Task: estimate the r2SCAN meta-GGA result for the (101) face of β-TiFeH in Pmma (terminated by half a plane of H over Fe).
Answer: tensile surface stress averaged over directions 0.9 N/m

Q: What does r2SCAN meta-GGA give for the (01-18) surface of Hf3NbC2N2 in R-3m (ending in Hf3NbC2N2 over Hf3NbC2N2)?
A: The tensile surface stress averaged over directions is 3.6 N/m.

Task: estimate the r2SCAN meta-GGA result for the (001) face of Sc<sub>5</sub>AsS<sub>4</sub> in Immm (terminated by half a plane of ScAs over ScS).
Answer: tensile surface stress averaged over directions 1.5 N/m

Q: What does r2SCAN meta-GGA give for the (100) face of YZr<sub>4</sub>N<sub>4</sub> (yttrium zirconium nitride) in I4/m (terminated by half a plane of Y over ZrN)?
A: The tensile surface stress averaged over directions is 2.7 N/m.

Task: estimate the r2SCAN meta-GGA result for the (101) face of HfCoGe (hafnium cobalt germanide) in Pnma (terminated by Ge over 2 Hf).
Answer: tensile surface stress averaged over directions 0.9 N/m

Q: What does r2SCAN meta-GGA give for the (001) face of BaLaBS<sub>4</sub> in P2<sub>1</sub>/m (terminated by Ba over S)?
A: The tensile surface stress averaged over directions is 0.7 N/m.

Task: estimate the r2SCAN meta-GGA result for the (100) face of VIrSi (vanadium iridium silicide) in Pnma (terminated by V over Ir).
Answer: tensile surface stress averaged over directions 0.1 N/m

Q: What does r2SCAN meta-GGA give for the (100) face of LaIr<sub>4</sub>B<sub>4</sub> (lanthanum iridium boride) in P4<sub>2</sub>/n (terminated by half a plane of La over Ir)?
A: The tensile surface stress averaged over directions is -0.1 N/m.

Task: estimate the r2SCAN meta-GGA result for the (001) face of Bi<sub>2</sub>Si<sub>2</sub>O<sub>7</sub> in C2/m (terminated by half a plane of Bi over 3 O).
Answer: tensile surface stress averaged over directions 0.4 N/m

Q: What does r2SCAN meta-GGA give for the (0001) face of Zr-Fe-Al compound Zr<sub>6</sub>FeAl<sub>2</sub> in P-62m (terminated by half a plane of Zr<sub>3</sub>Fe over Zr<sub>3</sub>Al<sub>2</sub>)?
A: The tensile surface stress averaged over directions is 1.3 N/m.

Q: What does r2SCAN meta-GGA give for the (100) face of Nb-Mo-Mn compound Nb<sub>6</sub>MoMn in I4/mmm (terminated by Nb<sub>6</sub>MoMn over Nb<sub>6</sub>MoMn)?
A: The tensile surface stress averaged over directions is 2.6 N/m.

Task: estimate the r2SCAN meta-GGA result for the (110) face of CsCl-type MnRh (terminated by MnRh over MnRh).
Answer: tensile surface stress averaged over directions 2.2 N/m

Q: What does r2SCAN meta-GGA give for the (101) face of Mn-Sn compound MnSn<sub>2</sub> in I4/mcm (terminated by Sn over Mn)?
A: The tensile surface stress averaged over directions is 0.8 N/m.

Task: estimate the r2SCAN meta-GGA result for the (130) face of filled Re3B-type V<sub>3</sub>PN (terminated by P over V).
Answer: tensile surface stress averaged over directions 3.2 N/m

Task: estimate the r2SCAN meta-GGA result for the (010) face of Sr-Pd-Al compound Sr<sub>2</sub>Pd<sub>2</sub>Al in Fdd2 (terminated by half a plane of Al over Sr).
Answer: tensile surface stress averaged over directions 1.0 N/m

Q: What does r2SCAN meta-GGA give for the (001) face of Sc<sub>2</sub>O<sub>2</sub>Te in I4/mmm (terminated by half a plane of Te over Sc)?
A: The tensile surface stress averaged over directions is 1.5 N/m.